Simulation summary

PdNiGe [P4/nmm], +1% uniaxial strain along [001] by r²SCAN => (ρλ)_c 32.23 10⁻¹⁶ Ω m², energy difference ΔE with respect to the unstrained lattice 0.884 meV atom⁻¹, applied uniaxial stress (σ > 0 for tension) 2.048 GPa
ZnRh3Sr2 [R-3m, no. 166], using the La2Rh3Zn cell parameters by r²SCAN => (ρλ)_c 83.39 10⁻¹⁶ Ω m²